crystal  space group  functional  result
Ra3Au2  P4/mbm  DFT-r2SCAN  average volume per atom 41 Å³ per atom
NaLi4InO4  Pmmn  r2SCAN+rVV10  density 3.27 g cm⁻³; energy relative to competing phases 164 meV atom⁻¹; atomisation energy per atom 3.98 eV atom⁻¹